Computed values

Q: What does r2SCAN+rVV10 give for a TiN(100)/HfGeO<sub>4</sub>(001) junction?
A: The shortest interfacial contact distance is 1.94 Å and the interfacial dipole is -0.86 eV.

Task: estimate the r2SCAN+rVV10 result for Fm-3m LaSb(100) on Fm-3m PbF2(110).
Answer: shortest interfacial contact distance 2.31 Å and interfacial dipole 0.58 eV

Q: What does r2SCAN+rVV10 give for P63/mmc RhTe(10-10) on Pm-3m BaSnO3(110)?
A: The shortest interfacial contact distance is 2.23 Å and the interfacial dipole is 0.07 eV.

Task: estimate the r2SCAN+rVV10 result for an Ir<sub>3</sub>Si<sub>4</sub>(100)/ZnSe(100) junction.
Answer: shortest interfacial contact distance 2.47 Å and interfacial dipole 0.30 eV